DFT results

| Formula | Case | Theory | Remark | Nuclear quadrupole coupling constant C_Q of ¹⁷O [MHz] |
|---|---|---|---|---|
| amorphous InGaZnO<sub>4</sub> quenched at 3 K/ps | O atom (bonded to 1 In and 2 Ga; 2.68 Å from the defect) at interstitial H (charge -1; as H on metal; nearest metals In at 1.8 Å, Ga at 1.9 Å, Ga at 2.5 Å, Ga at 2.8 Å and In at 3.8 Å) | HSE06 on r2SCAN geometries | such values missed their lab check; a learned potential made the glass; usually not the lowest form at this charge; includes a lasting rearrangement of the glass | 5.51 |